DFT results

At the r2SCAN+rVV10 with HSE06 band edges level, Mg$_2$Si (111) deposited on Cu$_2$MgSiSe$_4$ (010) shows a VBM of Mg$_2$Si relative to Cu$_2$MgSiSe$_4$ of 1.06 eV and a CBM of Mg$_2$Si relative to Cu$_2$MgSiSe$_4$ of -0.52 eV.
At the r2SCAN+rVV10 with HSE06 band edges level, Ba$_4$Sb$_2$O (101) deposited on CuGaS$_2$ (103) shows a VBM of Ba$_4$Sb$_2$O relative to CuGaS$_2$ of 0.91 eV and a CBM of Ba$_4$Sb$_2$O relative to CuGaS$_2$ of -0.32 eV.
At the r2SCAN+rVV10 with dielectric-dependent hybrid r2SCAN band edges level, MgGeAs$_2$ (110) deposited on CdSnP$_2$ (110) (remark: not checked against measurements) shows a VBM of MgGeAs$_2$ relative to CdSnP$_2$ of -0.04 eV and a CBM of MgGeAs$_2$ relative to CdSnP$_2$ of 0.36 eV.
According to r2SCAN+rVV10 with HSE06 band edges, Te (10-10) deposited on ZnGeAs$_2$ (100) has a VBM of Te relative to ZnGeAs$_2$ of -0.07 eV and a CBM of Te relative to ZnGeAs$_2$ of -0.68 eV.
At the r2SCAN+rVV10 with HSE06 band edges level, Fm-3m Mg2Ge(111) on Pmn21 Cu2HgSiSe4(010) shows a VBM of Mg$_2$Ge relative to Cu$_2$HgSiSe$_4$ of 1.26 eV and a CBM of Mg$_2$Ge relative to Cu$_2$HgSiSe$_4$ of 0.65 eV.
Experiment gives the interface of GaAs with Ge a conduction band offset of 0.15 eV (in size, p-Ge on n- or p-GaAs, current-voltage). Experiment gives the interface of Ge with GaAs a valence band offset of 0.56 eV (in size, (110) face). According to r2SCAN+rVV10 with dielectric-dependent hybrid r2SCAN band edges, F-43m GaAs(110) on Fd-3m Ge(110), fit 2 (remark: this method missed its lab check) has a VBM of GaAs relative to Ge of -0.65 eV and a CBM of GaAs relative to Ge of 0.09 eV.
At the r2SCAN+rVV10 with HSE06 band edges level, R-3 CaSnO3(01-12) on P21/m V2O5(001) shows a VBM of CaSnO$_3$ relative to V$_2$O$_5$ of 1.31 eV and a CBM of CaSnO$_3$ relative to V$_2$O$_5$ of 3.28 eV.
According to r2SCAN+rVV10 with HSE06 band edges, RbO (001) deposited on In$_4$Se$_3$ (010) has a VBM of RbO relative to In$_4$Se$_3$ of 0.07 eV and a CBM of RbO relative to In$_4$Se$_3$ of 2.95 eV.
At the r2SCAN+rVV10 with HSE06 band edges level, AlInP$_2$ (100) [zincblende (110)] deposited on CdGeAs$_2$ (100) shows a VBM of AlInP$_2$ relative to CdGeAs$_2$ of -0.57 eV and a CBM of AlInP$_2$ relative to CdGeAs$_2$ of 1.16 eV.
At the hybrid DFT (HSE06) level, GaP (100) deposited on ZnSiAs$_2$ (100), lattice match 2 (remark: not checked against measurements) shows a VBM of GaP relative to ZnSiAs$_2$ of -0.36 eV and a CBM of GaP relative to ZnSiAs$_2$ of 0.17 eV.
According to r2SCAN+rVV10 with HSE06 band edges, P4/nmm AgLaOS(102) on Fm-3m MgSe(100) has a VBM of AgLaOS relative to MgSe of 0.11 eV and a CBM of AgLaOS relative to MgSe of -0.03 eV.
At the r2SCAN+rVV10 with HSE06 band edges level, AlF$_3$ (01-12) deposited on rhombohedral InSe (0001) shows a VBM of AlF$_3$ relative to InSe of -7.84 eV and a CBM of AlF$_3$ relative to InSe of 1.78 eV.
At the r2SCAN+rVV10 with HSE06 band edges level, P63/mmc MoSe2(0001) on P42/mnm SnO2(101) shows a VBM of MoSe$_2$ relative to SnO$_2$ of 2.73 eV and a CBM of MoSe$_2$ relative to SnO$_2$ of 1.28 eV.
According to r2SCAN+rVV10 with HSE06 band edges, LiO (10-10) deposited on Ca$_2$Ge (001) has a VBM of LiO relative to Ca$_2$Ge of -2.62 eV and a CBM of LiO relative to Ca$_2$Ge of 1.05 eV.
At the r2SCAN+rVV10 with HSE06 band edges level, P63mc InN(10-10) on Cmc21 Si2N2O(100) shows a VBM of InN relative to Si$_2$N$_2$O of 1.48 eV and a CBM of InN relative to Si$_2$N$_2$O of -4.49 eV.
According to r2SCAN+rVV10 with HSE06 band edges, P4/nmm BaHBr(001) on Fm-3m CaTe(100) has a VBM of BaHBr relative to CaTe of -1.65 eV and a CBM of BaHBr relative to CaTe of 0.40 eV.
At the r2SCAN+rVV10 with HSE06 band edges level, Ta$_3$N$_5$ (110) deposited on BiTaO$_4$ (010) shows a VBM of Ta$_3$N$_5$ relative to BiTaO$_4$ of 1.36 eV and a CBM of Ta$_3$N$_5$ relative to BiTaO$_4$ of -0.62 eV.
According to r2SCAN+rVV10 with HSE06 band edges, P63/mmc MoS2(0001) on P-3m1 MgO2H2(0001) has a VBM of MoS$_2$ relative to MgO$_2$H$_2$ of 0.28 eV and a CBM of MoS$_2$ relative to MgO$_2$H$_2$ of -4.82 eV.
At the r2SCAN+rVV10 with HSE06 band edges level, P21/m HfSe3(001) on P4mm PbTiO3(100) shows a VBM of HfSe$_3$ relative to PbTiO$_3$ of -0.11 eV and a CBM of HfSe$_3$ relative to PbTiO$_3$ of -2.14 eV.
At the r2SCAN+rVV10 level, I-42d CdSnP2(110) on I-42d CuAlTe2(110) (remark: not checked against measurements) shows a VBM of CdSnP$_2$ relative to CuAlTe$_2$ of -0.51 eV and a CBM of CdSnP$_2$ relative to CuAlTe$_2$ of -1.24 eV.
According to r2SCAN+rVV10 with HSE06 band edges, R-3c PrAlO3(10-14) on F-43m GaN(110) (remark: 4f levels left out) has a VBM of PrAlO$_3$ relative to GaN of -1.91 eV and a CBM of PrAlO$_3$ relative to GaN of 0.53 eV.
At the r2SCAN+rVV10 with HSE06 band edges level, SnO$_2$ (100) deposited on Ba$_3$V$_2$O$_8$ (01-12) shows a VBM of SnO$_2$ relative to Ba$_3$V$_2$O$_8$ of -0.81 eV and a CBM of SnO$_2$ relative to Ba$_3$V$_2$O$_8$ of -3.30 eV.
At the r2SCAN+rVV10 with HSE06 band edges level, SrMg$_2$N$_2$ (0001) deposited on cubic GaN (110) shows a VBM of SrMg$_2$N$_2$ relative to GaN of 0.70 eV and a CBM of SrMg$_2$N$_2$ relative to GaN of 0.64 eV.
According to r2SCAN+rVV10 with HSE06 band edges, RuSe$_2$ (100) deposited on SrO (100) has a VBM of RuSe$_2$ relative to SrO of -0.20 eV and a CBM of RuSe$_2$ relative to SrO of -3.75 eV.
According to r2SCAN+rVV10, GaAs (110) deposited on SiGe (110), lattice match 2 (remark: this method missed its lab check) has a VBM of GaAs relative to SiGe of -0.33 eV and a CBM of GaAs relative to SiGe of -0.09 eV.
At the r2SCAN+rVV10 with HSE06 band edges level, hexagonal MoTe$_2$ (0001) deposited on AlSb (110) shows a VBM of MoTe$_2$ relative to AlSb of -0.02 eV and a CBM of MoTe$_2$ relative to AlSb of -0.37 eV.
According to r2SCAN+rVV10 with HSE06 band edges, I-43d Bi4Si3O12(100) on 4H SiC(11-20) has a VBM of Bi$_4$Si$_3$O$_{12}$ relative to SiC of -1.81 eV.
Measurements on the interface of GaN with SiO2 find a valence band offset of 2 eV (GaN's edge is the higher, plasma oxidation of Si, XPS) and a conduction band offset of 3.6 eV (SiO2's edge is the higher, plasma oxidation of Si, XPS). According to r2SCAN+rVV10 with HSE06 band edges, P43212 SiO2(001) on P63mc GaN(11-20) has a VBM of SiO$_2$ relative to GaN of -2.21 eV and a CBM of SiO$_2$ relative to GaN of 2.18 eV.
According to r2SCAN+rVV10 with HSE06 band edges, Cm ScAl3N4(010) [wurtzite (11-20)] on Fd-3m Si(111) has a VBM of ScAl$_3$N$_4$ relative to Si of -2.59 eV and a CBM of ScAl$_3$N$_4$ relative to Si of 1.34 eV.
At the r2SCAN+rVV10 with HSE06 band edges level, Fm-3m RbF(100) on Cmcm La3TaO7(100) shows a VBM of RbF relative to La$_3$TaO$_7$ of -2.87 eV and a CBM of RbF relative to La$_3$TaO$_7$ of -0.06 eV.
At the r2SCAN+rVV10 with HSE06 band edges level, BiOI (001) deposited on ZnSe (100) shows a VBM of BiOI relative to ZnSe of -1.69 eV.
According to r2SCAN+rVV10 with HSE06 band edges, BiF$_3$ (101) deposited on SrIn$_2$P$_2$ (0001) has a VBM of BiF$_3$ relative to SrIn$_2$P$_2$ of -4.47 eV.